Simulation summary

compound; symmetry; system; method; remark; formation energy [eV/atom]; experiment
Rh₂Al₃; #164; -; PBEsol; -; -0.82; -
LaSc3O6; Imm2; -; SevenNet-0+D3(BJ) (machine-learned potential); -; -3.58; -
Sc₄H₁₁F; #8; -; PBEsol; -; -0.84; -
LiScPdNi; #216; -; PET-OMat-S (machine-learned potential); -; -0.46; -
carbon dioxide; #60; -; mBEEF; doubtful: it includes the strain energy of another functional's geometry; -1.42; -
magnesium sulfide; #186; initial structure: P63mc; r²SCAN+rVV10; doubtful: it includes the strain energy of another functional's geometry; -1.69; MgS (cubic, Fm-3m): formation enthalpy = -345.6 kJ/mol (298 K)
Pb2Hg2S3Te; R3m; -; MS1; doubtful: it includes the strain energy of another functional's geometry; -0.17; -
MgHg5Te6; P3m1; -; PBEsol; -; -0.27; -
Mg₂ZnS₂Te; #156; -; SevenNet-0 (machine-learned potential); -; -0.91; -
InGaPSb; #160; -; PET-OMat-S (machine-learned potential); -; -0.09; -
KAuSe; #63; -; PBEsol; -; -0.67; -
PbCdSTe; R3m; -; PBEsol; -; -0.31; -
CdMg2ZnTe4; Pmm2; -; PET-OMat-S (machine-learned potential); -; -0.67; -
MgNi₂Al; #194; -; MACE-MPA-0 (machine-learned potential); -; -0.36; -
InZnBi; #8; -; PET-OMAD-S (machine-learned potential); -; 0.10; -
Ta₃W₄; #139; -; r2SCAN; -; -0.11; -